DFT results

[r2SCAN+U] Ba2Eu2Cu2Ti2O11 (P4/mmm): energy of formation = -2.81 eV/atom